Simulation summary

According to r2SCAN-L, hexagonal In₂MnZr₆ (P6̄2m) has an electronic DOS in a window of about ±0.4 eV centered on the Fermi energy of 1.097 states/eV per atom.

At the optB86b-vdW level, NbVC (P3m1) shows an electronic DOS in a window of about ±0.4 eV centered on the Fermi energy of 0.634 states/eV per atom.

According to WC, Cr substituting for Mo (site 1 of 4) in TaMo4CN4 (P3m1) (25% Cr) has an electronic DOS in a window of about ±0.4 eV centered on the Fermi energy of 0.504 states/eV per atom.

At the optB88-vdW level, a C_{N} center (next to 3 Hf and 3 Nb) in hexagonal NbHfN₂ (P6̄m2) (1 out of 24) shows an electronic DOS in a window of about ±0.4 eV centered on the Fermi energy of 0.298 states/eV per atom.